Compound	Symmetry	System	Method	Remark	Result
ordered GaP0.5As0.25Sb0.25	Pmm2	-	SevenNet-0+D3(BJ) (machine-learned potential)	-	lowest ω_opt(Γ) (< 0 if imaginary) 57.07 1/cm
Cs3LuCl3Br3	R3m	at 1.5 GPa	PBE	-	volume per atom 40.2 Å^3/atom
ordered Zr0.5Hf0.5O2	P-4m2	ε_biax = -1% in the (001) plane	GLLB-SC	-	calculated minimum direct band gap 7.620 eV
Mn2GaB	Pmn2_1	-	LDA	doubtful: it includes the strain energy of another functional's geometry	heat of formation -0.01 eV atom⁻¹
LaPt5	P6/mmm	-3% biaxial strain in the (0001) plane	PBEsol	doubtful	electronic density of states near the Fermi level (within about 0.2 eV) 0.622 states/eV per atom
VFeC	P3m1	P = 4 GPa	PBEsol	-	volume change -1.656 %
Ti3Pb2S2	R-3m	-	PBE	doubtful: it includes the strain energy of another functional's geometry	heat of formation -0.57 eV atom⁻¹
Ti2NbN3	I4/mmm	ε_biax = +1.5% in the (001) plane	r2SCAN	-	out-of-plane strain ε⊥ for the (001) orientation -0.646 %